DFT results

formula	space group	system	functional	remark	electron band mass [m₀]
C4H5ClN2O4	#14	under an applied pressure of 6 GPa	r2SCAN+rVV10	-	2.16
C14H8S6	#14	under an applied pressure of 1 GPa	rVV10	-	2.02
GeC (germanium carbide)	#156	-	DFT (PBEsol)	-	0.45
Sr4PBiS	#107	-	hybrid DFT (HSE06)	-	0.13
Nb2Sn3S10	#12	under +3% shear between [010] and [100]	r2SCAN+D3(BJ)	-	0.97
Sb2STe2	#10	-	BEEF-vdW	-	0.19
Mg2ZrPbO6	#146	-	TPSS	-	0.51
MgCu2In2S5	#1	P1 configuration	DFT (r2SCAN)	-	0.13
Cs2InBr5	#123	in the unit cell of Cs2InCl5	DFT (LDA)	-	0.56
ruthenocene (C10H10Ru)	-	under +1.5% shear between [100] and [001]	optB88-vdW	-	1.36
C16H10ZnN4O2	#2	-	HSE06+D3(BJ)	doubtful	5.18
C7H11NO5	#2	-	DFT (r2SCAN)	doubtful	6.99
Ga3BPAs2Sb	#1	-	vdW-DF-C09	-	0.18
RbCd2Zn2As3	#115	-	DFT (r2SCAN)	-	0.22
InAlN2	#115	under an applied pressure of 2 GPa	DFT (r2SCAN)	-	0.19
C3H6N8	#2	under an applied pressure of 0.5 GPa	DFT (LDA)	doubtful	4.24
C8H18N2Te4	#12	-	r2SCAN+D3(BJ)-ATM	-	1.02
Xe	Fm-3m	-	GLLB-SC	doubtful: the result may owe much to the strain of another method's geometry	0.48
C8H20AuF6N4P	#12	under an applied pressure of 1 GPa	HSE06+D3	doubtful	1.74
PbCuSeF	#129	-	r2SCAN+D3(BJ)	doubtful	0.29
PNO	I212121	-	r2SCAN+D3(BJ)	-	0.77
SnAsSe	#52	-	r2SCAN+rVV10	doubtful	0.42
C34H20F4O2	#2	under an applied pressure of 1.5 GPa	HISS	doubtful	2.26
RbRhSe2	#166	-	DFT (r2SCAN)	-	0.32